{"compound": "rhombohedral Bi2TeS2", "space_group": "#166", "method": "DFT (r2SCAN)", "formation energy from the elements [eV atom⁻¹]": -0.35}
{"compound": "rhombohedral LuPdCu3Sn", "space_group": "#160", "method": "DFT (r2SCAN)", "formation energy from the elements [eV atom⁻¹]": -0.43}
{"compound": "Zr3TiNbBeB9", "space_group": "P3m1", "method": "DFT (r2SCAN)", "formation energy from the elements [eV atom⁻¹]": -0.96}
{"compound": "monoclinic ordered KGa0.5Al0.5Sn2", "space_group": "#4", "method": "DFT (r2SCAN)", "formation energy from the elements [eV atom⁻¹]": -0.22}
{"compound": "trigonal AgRh2Ir3Sb4Te2Se6", "space_group": "#147", "method": "DFT (LDA)", "formation energy from the elements [eV atom⁻¹]": -0.40}
{"compound": "orthorhombic Cs2SmReN4", "space_group": "#31", "method": "DFT (r2SCAN)", "formation energy from the elements [eV atom⁻¹]": -0.81}
{"compound": "tetragonal NaCuAl2Te4", "space_group": "#82", "method": "r2SCAN+rVV10", "formation energy from the elements [eV atom⁻¹]": -0.54}
{"compound": "monoclinic Cs2BiSb", "space_group": "#4", "method": "r2SCAN+rVV10", "formation energy from the elements [eV atom⁻¹]": -0.58}
{"compound": "tetragonal ordered Hf0.5Zr0.5Ta2Nb2", "space_group": "#83", "method": "DFT (r2SCAN)", "formation energy from the elements [eV atom⁻¹]": 0.05}
{"compound": "hexagonal SnTaS2", "space_group": "#194", "method": "r2SCAN+rVV10", "formation energy from the elements [eV atom⁻¹]": -0.97}
{"compound": "hexagonal Ta3Te4", "space_group": "#176", "method": "rev-vdW-DF2", "formation energy from the elements [eV atom⁻¹]": -0.26}
{"compound": "trigonal Cu2ScGaO4", "space_group": "#164", "method": "r2SCAN+U", "formation energy from the elements [eV atom⁻¹]": -2.11}